DFT results

| Formula | Symmetry | Case | observed | Theory | Result |
|---|---|---|---|---|---|
| triclinic Sb(BO3)(TeO3) | P-1, no. 2 | - | - | r2SCAN+rVV10 | computed band gap 3.24 eV |
| orthorhombic Ag3SbSe2S2 | Pmn21, no. 31 | (230) surface | - | r2SCAN+rVV10 | surface energy 0.39 J/m² |
| beta-diplatinum silicide | - | (20-21) surface | - | r2SCAN | surface energy 1.47 J/m² |
| scheelite-type zirconium silicate | - | - | ZrSiO4 (phase not stated): band gap 6.5 eV | HSE06 | computed band gap 5.98 eV |
| TaB | Pnma | - | TaB (Cmcm): band gap 0 eV (a metal, no gap) | r2SCAN | computed band gap 0.00 eV |
| YNi2CuZn2 | Cmmm | - | - | PBEsol | net magnetic moment 0.00 μB per atom |
| orthorhombic Ag2CdSiSe4 | Pmn21, no. 31 | temperature: 300 | - | Boltzmann equation in PET-MAD, on a structure that the potential relaxed and DFT didn't | mean width of the phonons, as a share of their frequency, at 300 K by the Boltzmann equation in a learned potential 8.51 % |
| tetragonal CaPdO2 | P4/mmm, no. 123 | - | - | r2SCAN+rVV10 | shear modulus 60 GPa; Young's modulus 156 GPa |
| trigonal NbIn7S2 | P-3m1, no. 164 | - | - | r2SCAN | computed band gap 0.00 eV |
| ZnNi2O4 | I41/a | - | - | r2SCAN+U | largest atomic moment 1.00 μB; magnetisation 0.34 T; lead of parallel spins over the best other order 8 meV per magnetic atom |
| berlinite (aluminum phosphate) | P3121, no. 152 | (01-12) surface | - | r2SCAN | surface energy 0.97 J/m² |
| triclinic LiMg11HgAu5Al6O24 | P-1, no. 2 | - | - | r2SCAN+rVV10 | formation energy -2.55 eV per atom |
| hexagonal Nb4BAs3 | P63/mmc, no. 194 | - | - | PBEsol | shear modulus 121 GPa; Young's modulus 299 GPa |
| monoclinic Y3TaInAlSi4 | Pm, no. 6 | - | - | r2SCAN | computed band gap 0.00 eV |
| elpasolite-type K2LiFeF6 | Fm-3m | (111) surface | - | r2SCAN | ionization potential 5.62 eV |
| hexagonal MoSiN4 | P-6m2, no. 187 | - | - | G0W0 with spin-orbit coupling | computed band gap 1.93 eV |
| tetragonal CdIn | P4/mmm, no. 123 | (100) surface | - | r2SCAN+rVV10 | work function 4.11 eV |
| Cs5SnSbP2 | Pnma | - | - | r2SCAN+rVV10 | density 4.38 g/cm³; energy above competing phases 16 meV/atom; cohesive energy 2.47 eV/atom |
| cubic TiMoTc2 | Fm-3m, no. 225 | - | - | phonons alone in r2SCAN, at 300 K | mean free path of electrons at 300 K in r2SCAN 21.9 nm |
| Mg4Te3S | Pmm2 | - | - | r2SCAN+rVV10 | bulk modulus 43 GPa |
| monoclinic KSbP2S6 | P21, no. 4 | - | - | r2SCAN+rVV10 | shear modulus 11 GPa; Young's modulus 27 GPa |
| Ga4SnGeTe2 | I-42m | - | - | r2SCAN+rVV10 | density 5.42 g/cm³; energy above competing phases 35 meV/atom; cohesive energy 3.26 eV/atom |
| tetragonal BaSr2GaO4F | I4/mcm, no. 140 | - | - | HSE06 | computed least direct gap 5.86 eV |
| Ca2Bi2Te5 | P-3m1 | - | - | r2SCAN+rVV10 | volume 33.9 Å³ per atom |